Calculated properties

monoclinic Pb$_{2}$ZrTiO$_{8}$ (space group P2/c) / DD-RSH-CAM with spin-orbit coupling / calculated band gap E$_{g}$: 3.95 eV
garnet-type Na$_{3}$Ga$_{3}$Te$_{2}$O$_{12}$ / DFT (PBEsol) / shear modulus μ: 58 GPa / Young's modulus: 148 GPa